Simulation summary

At the r2SCAN+rVV10 level, Tl2MgCl3F in Immm shows an electron DOS effective mass of 1.1 m_e, an electron effective density of states (Nc) at 300 K of 2.9e+19 per cm³, an energy distance from the lowest conduction band to the next of 0.75 eV, a hole effective mass of 0.67 m_e, a hole DOS effective mass of 1.7 m_e and an effective valence band density of states (300 K) of 5.5e+19 per cm³.
At the r2SCAN level, Na4ZnO3 in Cc shows an electron DOS effective mass of 0.39 m_e, an electron effective density of states (Nc) at 300 K of 6e+18 per cm³, an energy distance from the lowest conduction band to the next of 2.19 eV, a hole effective mass of 8.7 m_e, a hole DOS effective mass of 13 m_e and an effective valence band density of states (300 K) of 1.2e+21 per cm³.